{"compound": "α-AlF3(01-12) at the hexacoordinated surface site", "system": "reaction Al* + 3 F* + H2(g) → Al vacancy + AlHF2(g) + HF(g) at a top Al atom (originally bonded to 6 F), 1.92 nm² cell", "method": "rev-vdW-DF2//r²SCAN+rVV10", "remark": "r2SCAN+rVV10 missed its lab check on which materials etch", "overall reaction energy per atom removed [eV]": 6.33}
{"compound": "SnF4(001)", "system": "reaction Sn* + 4 F* + 3 CH3OH(g) → Sn vacancy + SnF(OCH3)3(g) + 3 HF(g) at a top Sn atom (originally bonded to 6 F), 1.65 nm² cell", "method": "HSE06-D3(BJ)//r²SCAN+rVV10", "remark": "r2SCAN+rVV10 missed its lab check on which materials etch", "overall reaction energy per atom removed [eV]": 4.80}
{"compound": "(110) facet of NiF2", "system": "reaction Ni* + 2 F* + 2 HNMe2(g) → Ni vacancy + Ni(NMe2)2(g) + 2 HF(g) at a top Ni atom (originally bonded to 5 F), 1.20 nm² cell", "method": "RPBE//r²SCAN+rVV10", "remark": "r2SCAN+rVV10 missed its lab check on which materials etch; its electronic state is in doubt", "overall reaction energy per atom removed [eV]": 2.98}
{"compound": "PbF2 in its bulk form", "space_group": "Fm-3m", "system": "etch reaction PbF2(s) + 2 Hacac(g) → Pb(acac)2(g) + 2 HF(g)", "method": "rev-vdW-DF2//r²SCAN+rVV10", "remark": "only r2SCAN+rVV10 has a lab check's verdict", "overall reaction energy per atom removed [eV]": 2.11}